DFT results

unpassivated clean AlN(10-10) surface, reaction GaCl3(g) → GaCl2* + Cl* (dissociative adsorption; GaCl2 goes to the N atom and Cl to the Al atom) at two bonded surface atoms (bare Al and bare N), 1.23 nm² cell | r²SCAN+rVV10 (remark: the saddle covers only a later part of the step; the saddle may be that of another motion) | R(Ga-N) in the transition-state geometry, new bond: 1.94 Å | R(Cl-Al) in the transition-state geometry, new bond: 2.16 Å | TS bond length of the Ga–Cl bond that is cleaved: 3.41 Å | lower bound on the magnitude of the imaginary frequency at the transition state: 19 cm^-1